Computed values

Calculations on a Sr-for-Ag substitution in Ag$_4$P$_2$S$_7$ [C2/c, monoclinic] (8f (0.04, 0.22, 0.05)) with r2SCAN with HSE06 band edges yield a (+/-) level relative to the valence band maximum of 1.66 eV and a (+/-) level's depth below the conduction band minimum of 1.24 eV.